When an O vacancy with 2 La in place of 2 Hf beside it near the interface of monoclinic HfO2(001) on amorphous SiO2 (0.2 Å into the monoclinic HfO2 from interface 1) is calculated with DFT-r2SCAN (remark: one site in one model; shallow levels aren't counted; the defect moves or rebonds away from this site), the most stable charge state for E_F at the valence band maximum of monoclinic HfO2 is 0.00 e and the q_stable (E_F at CBM of m-HfO2) is -2 e.